First-principles data

With DFT-r2SCAN, we obtain for tetragonal cerium osmium boride CeOs₄B₄ (P4₂/n) a mean net atomic charge of Ce from Bader analysis of 1.67 e, a mean net atomic charge of Os from Bader analysis of -0.25 e and a mean net atomic charge of B from Bader analysis of -0.16 e.
Calculations on orthorhombic Ca-Au-Al compound Ca₂Au₃Al₅ (Cmc2₁) with DFT-r2SCAN yield a mean net atomic charge of Ca from Bader analysis of 1.35 e, a mean net atomic charge of Au from Bader analysis of -2.96 e and a mean net atomic charge of Al from Bader analysis of 1.24 e.
With DFT-r2SCAN, we obtain for orthorhombic MgLiPO₄ (Pnma) a mean net atomic charge of Li from Bader analysis of 0.91 e, a mean net atomic charge of Mg from Bader analysis of 1.78 e, a mean net atomic charge of P from Bader analysis of 3.87 e and a mean net atomic charge of O from Bader analysis of -1.64 e.
With DFT-r2SCAN, we obtain for monoclinic Hf-Zr-Fe compound HfZr₂Fe (C2/m) a mean net atomic charge of Hf from Bader analysis of 0.43 e, a mean net atomic charge of Zr from Bader analysis of 0.73 e and a mean net atomic charge of Fe from Bader analysis of -1.90 e.